Calculated properties

K3VO3S [P21/m] | r2SCAN | avg. Bader charge (K) 0.85 e | avg. Bader charge (V) 2.09 e | avg. Bader charge (O) -1.13 e | avg. Bader charge (S) -1.23 e
K2HI2O6Cl [Pca21] | r2SCAN | cell volume per atom 17.7 A^3/atom